[RPA@r2SCAN] cubic Zr₂WAu (Fm3̄m, cubic): heat of formation = -0.12 eV/atom
[r2SCAN+D4] orthorhombic La₂AlTe (Cmcm, orthorhombic), in the unit cell of La₂InTe: theoretical Eg = 0.00 eV
[PET-MAD-S 1.6 (machine-learned potential)] orthorhombic Rh₂Sn₃Pb (Fmm2, orthorhombic), pressure: 12 GPa (remark: without LO-TO splitting): highest Γ-point phonon frequency = 245 cm⁻¹
[DFT-PBEsol] rhombohedral ordered GaAs₀.₅Sb₀.₅ (R3̄m, rhombohedral): K0 = 72 GPa
[TASK] tetragonal In₂Te₅ (I4/m, tetragonal): theoretical Eg = 1.77 eV
[rVV10] monoclinic SnPb₃F₄Br₄ (Cm, monoclinic): a-axis lattice constant = 12.24 Å, b lattice parameter = 9.013 Å, c-axis length = 6.606 Å, ρ = 5.849 g/cm³, average nearest-neighbor distance = 2.587 Å, cell angle beta (conventional cell) = 117.7 deg
[hybrid DFT (HSE06)] cubic CdRhNiIn (F4̄3m, cubic): atomic volume = 15.7 A^3/atom
[AM05] rhombohedral Cs₂SeN₂ (R3̄m, rhombohedral): hole eff. mass (directional harmonic avg.) = 1.554 m₀, VRH shear modulus G = 8.16 GPa, E_VRH = 20.49 GPa, elastic stiffness coefficient c11 = 23.13 GPa, elastic stiffness coefficient c12 = 9.84 GPa